| Compound | Symmetry | Theory | 365 nm extinction ratio as a wire-grid polarizer [dB] | Wire-grid polarizer transmittance at 365 nm [%] |
|---|---|---|---|---|
| Y4C5 | #55 | Meep, on r²SCAN | 12.7 | 68 |